[PET-MAD-S 1.6 (machine-learned potential)] ScAu3Al2 [P4/mmm] (remark: without LO-TO splitting): highest phonon wavenumber at q = 0 (without LO–TO splitting) = 248 cm⁻¹
[vdW-DF2] Ba2HFI2 [P-4m2] (remark: without LO-TO splitting): highest phonon wavenumber at q = 0 (without LO–TO splitting) = 755 cm⁻¹
[DFT (r2SCAN)] AlBN2 [R3m], -1.5% uniaxial strain along [0001] (remark: without LO-TO splitting): highest phonon wavenumber at q = 0 (without LO–TO splitting) = 1191 cm⁻¹
[PET-OMat-S (machine-learned potential)] Sc6As2PSe3 [C2/m] (remark: without LO-TO splitting): highest phonon wavenumber at q = 0 (without LO–TO splitting) = 302 cm⁻¹
[HISS] cesium cobalt oxide CsCoO2 [P4/nmm] (remark: not the ground state; without LO-TO splitting): highest phonon wavenumber at q = 0 (without LO–TO splitting) = 837 cm⁻¹
[DFT (r2SCAN)] CdZn3SeTe3 [R3m], at p = 2 GPa (remark: without LO-TO splitting): highest phonon wavenumber at q = 0 (without LO–TO splitting) = 228 cm⁻¹
[DFT-PBEsol] tin silicide SnSi3 [Cm], (001) plane strained biaxially by +3%, remaining dimensions unchanged (remark: without LO-TO splitting): highest phonon wavenumber at q = 0 (without LO–TO splitting) = 448 cm⁻¹
[rev-vdW-DF2] strontium palladium telluride SrPdTe [P-6m2] (remark: without LO-TO splitting): highest phonon wavenumber at q = 0 (without LO–TO splitting) = 162 cm⁻¹
[DFT (r2SCAN)] cesium silver gold telluride Cs2AgAuTe2 [P-6m2], uniaxial [0001] strain of +0.5% (remark: without LO-TO splitting): highest phonon wavenumber at q = 0 (without LO–TO splitting) = 135 cm⁻¹
[rev-vdW-DF2] lead magnesium sulfide Pb2MgS3 [P-3m1] (remark: without LO-TO splitting): highest phonon wavenumber at q = 0 (without LO–TO splitting) = 281 cm⁻¹
[hybrid DFT (HSE06)] χ-WCo3, ε_biax = -2% in the (0001) plane (remark: doubtful; without LO-TO splitting): highest phonon wavenumber at q = 0 (without LO–TO splitting) = 357 cm⁻¹
[BEEF-vdW] hafnium zirconium cobalt arsenide HfZrCo2As2 [P-4m2], using the HfZrIr2As2 cell parameters (remark: without LO-TO splitting): highest phonon wavenumber at q = 0 (without LO–TO splitting) = 201 cm⁻¹
[PBEsol+D3(BJ)] potassium silver bromide KAgBr2 [P4/nmm] (remark: without LO-TO splitting): highest phonon wavenumber at q = 0 (without LO–TO splitting) = 194 cm⁻¹
[DFT-PBEsol] Sr-Ca-Pt-Zn compound SrCaPtZn [F-43m] (remark: without LO-TO splitting): highest phonon wavenumber at q = 0 (without LO–TO splitting) = 180 cm⁻¹
[DFT-PBEsol] aluminum gallium phosphide AlGa3P4 [P3m1] (remark: without LO-TO splitting): highest phonon wavenumber at q = 0 (without LO–TO splitting) = 443 cm⁻¹
[DFT-PBEsol] Ir3In [Pm-3m] (remark: without LO-TO splitting): highest phonon wavenumber at q = 0 (without LO–TO splitting) = 205 cm⁻¹